First-principles data

Compound	Symmetry	Method	Result	lab value
MoGa$_{31}$Sb$_8$As$_{24}$	Cm	r2SCAN+rVV10	magnetic moment 0.00 μB/atom	-
Zn$_2$NiTa$_2$O$_8$	C2/c	r2SCAN+U	volume 11.1 Å³/atom	-
β-Rb$_2$CO$_3$	-	DFT-r2SCAN	density 3.45 g cm⁻³; energy above the lowest-energy combination of other phases -282 meV atom⁻¹; cohesive energy 4.80 eV/atom	Rb2CO3 (P21/c): density = 3.468 g/cm³
KCuO$_2$	Cmcm	DFT-r2SCAN	bulk modulus K 41 GPa	-